Computed values

We ran HSE06 on K2ZrGe2O7 in C2/c and found that its computed electronic band gap is 5.94 eV.
We ran r2SCAN on cubic TaW31 in Fm-3m, cubic and found that its bulk elastic modulus is 319 GPa.